DFT results

Calculations on BaCaAgF7 (P21/c) with r2SCAN meta-GGA yield an Ag-site Vzz of -3.41 ×10²¹ V/m², a ηQ(Ag) of 0.14, a Ba-site Vzz of 5.74 ×10²¹ V/m², a ηQ(Ba) of 0.56, a modulus of the barium nuclear quadrupole coupling e²Qq/h of 32.7 MHz and a highest pure quadrupole resonance frequency of barium of 17.2 MHz.

With r2SCAN meta-GGA, we obtain for Al2AmCmO6 (Imm2) an Al-site Vzz of 0.25 ×10²¹ V/m², a ηQ(Al) of 0.90, a modulus of the aluminum nuclear quadrupole coupling e²Qq/h of 0.878 MHz and a highest pure quadrupole resonance frequency of aluminum of 0.236 MHz.

With r2SCAN+rVV10, we obtain for monoclinic LiTlAgBr3 (P21/m, no. 11) a Li-site Vzz of 0.024 ×10²¹ V/m², a ηQ(Li) of 0.84, a modulus of the lithium nuclear quadrupole coupling e²Qq/h of 0.023 MHz, a highest pure quadrupole resonance frequency of lithium of 0.013 MHz, a Tl-site Vzz of 5.30 ×10²¹ V/m² and a ηQ(Tl) of 0.52.

With r2SCAN meta-GGA, we obtain for orthorhombic Sc5W2C7 (Cmmm, no. 65) a W-site Vzz of -42.5 ×10²¹ V/m² and a ηQ(W) of 0.50.

With r2SCAN meta-GGA, we obtain for rhombohedral Li3SrCrN3 (R-3, no. 148) a Li-site Vzz of -0.11 ×10²¹ V/m², a ηQ(Li) of 0.82, a modulus of the lithium nuclear quadrupole coupling e²Qq/h of 0.106 MHz, a highest pure quadrupole resonance frequency of lithium of 0.059 MHz, a Sr-site Vzz of -5.84 ×10²¹ V/m² and a ηQ(Sr) of 0.01.

With r2SCAN meta-GGA, we obtain for tetragonal lithium zinc thiophosphate (I-4, no. 82) a Li-site Vzz of 0.057 ×10²¹ V/m², a ηQ(Li) of 0.00, a modulus of the lithium nuclear quadrupole coupling e²Qq/h of 0.055 MHz, a highest pure quadrupole resonance frequency of lithium of 0.028 MHz, a Zn-site Vzz of 1.38 ×10²¹ V/m² and a ηQ(Zn) of 0.00.

With r2SCAN meta-GGA, we obtain for orthorhombic Ba2ZrO3 (Immm, no. 71) a Ba-site Vzz of 2.49 ×10²¹ V/m², a ηQ(Ba) of 0.91, a modulus of the barium nuclear quadrupole coupling e²Qq/h of 14.2 MHz, a highest pure quadrupole resonance frequency of barium of 8.03 MHz, a Zr-site Vzz of 20.4 ×10²¹ V/m² and a ηQ(Zr) of 0.32.

With r2SCAN meta-GGA, we obtain for tetragonal Pd9InSb2 (P4/mmm, no. 123) an In-site Vzz of 1.06 ×10²¹ V/m², a ηQ(In) of 0.00, a modulus of the indium nuclear quadrupole coupling e²Qq/h of 19.9 MHz, a highest pure quadrupole resonance frequency of indium of 3.31 MHz, a Sb-site Vzz of 1.45 ×10²¹ V/m² and a ηQ(Sb) of 0.00.

Calculations on trigonal RbYMgBr6 (P-31c, no. 163) with r2SCAN+rVV10 yield a Mg-site Vzz of -0.134 ×10²¹ V/m², a ηQ(Mg) of 0.00, a modulus of the magnesium nuclear quadrupole coupling e²Qq/h of 0.644 MHz, a highest pure quadrupole resonance frequency of magnesium of 0.193 MHz, a Br-site Vzz of -9.84 ×10²¹ V/m² and a ηQ(Br) of 0.34.

Calculations on hexagonal Ba2Au2SnAs (P-6m2, no. 187) with r2SCAN meta-GGA yield an As-site Vzz of -21.2 ×10²¹ V/m², a ηQ(As) of 0.00, a modulus of the arsenic nuclear quadrupole coupling e²Qq/h of 160 MHz and a highest pure quadrupole resonance frequency of arsenic of 79.8 MHz.

With r2SCAN+rVV10, we obtain for C3H12NNaO8P2 (P-1) a Na-site Vzz of 0.74 ×10²¹ V/m², a ηQ(Na) of 0.74, a modulus of the sodium nuclear quadrupole coupling e²Qq/h of 1.87 MHz, a highest pure quadrupole resonance frequency of sodium of 1.02 MHz, a N-site Vzz of 2.26 ×10²¹ V/m² and a ηQ(N) of 0.57.

With r2SCAN meta-GGA, we obtain for SnTaNbO6 (P-31c) a Nb-site Vzz of 1.43 ×10²¹ V/m², a ηQ(Nb) of 0.00, a modulus of the niobium nuclear quadrupole coupling e²Qq/h of 11.1 MHz, a highest pure quadrupole resonance frequency of niobium of 1.85 MHz, an O-site Vzz of 2.32 ×10²¹ V/m² and a ηQ(O) of 0.14.

With r2SCAN+rVV10, we obtain for monoclinic PbCe4S8 (C2/m, no. 12) a Pb-site Vzz of -13.5 ×10²¹ V/m² and a ηQ(Pb) of 0.11.

Calculations on tetragonal La2ScZrO (P4/mmm, no. 123) with r2SCAN meta-GGA yield an O-site Vzz of -2.13 ×10²¹ V/m², a ηQ(O) of 0.00, a modulus of the oxygen nuclear quadrupole coupling e²Qq/h of 1.32 MHz and a highest pure quadrupole resonance frequency of oxygen of 0.395 MHz.

With r2SCAN meta-GGA, we obtain for monoclinic Ba2SnF8 (C2/m, no. 12) a Ba-site Vzz of 12.3 ×10²¹ V/m², a ηQ(Ba) of 0.22, a modulus of the barium nuclear quadrupole coupling e²Qq/h of 70.2 MHz, a highest pure quadrupole resonance frequency of barium of 35.4 MHz, a Sn-site Vzz of -7.37 ×10²¹ V/m² and a ηQ(Sn) of 0.44.

Calculations on orthorhombic Rb2LiCrO4 (Fddd, no. 70) with r2SCAN+U yield a Rb-site Vzz of 5.78 ×10²¹ V/m², a ηQ(Rb) of 0.58, a modulus of the rubidium nuclear quadrupole coupling e²Qq/h of 18.6 MHz, a highest pure quadrupole resonance frequency of rubidium of 9.84 MHz, a Li-site Vzz of -0.066 ×10²¹ V/m² and a ηQ(Li) of 0.11.